{"compound": "Cr2WMoN4", "space_group": "P3m1", "system": "P3m1 order with 14% unlike pairs", "method": "DFT (LDA)", "remark": "doubtful: it includes the strain energy of another functional's geometry", "energy relative to the P3m1 order with 9% unlike pairs [meV/atom]": 4.184}
{"compound": "MoV₂TiN₄", "space_group": "P3m1", "system": "ordered P3m1 structure with 4% unlike-atom pairs", "method": "TPSS", "remark": "doubtful: it includes the strain energy of another functional's geometry", "energy relative to the P3m1 order with 9% unlike pairs [meV/atom]": 2.931}